First-principles data

* HfCoZn [No. 63], +1.5% [100] uniaxial strain: r2SCAN lowest zone-center optical phonon frequency (negative if imaginary) 118.4 cm⁻¹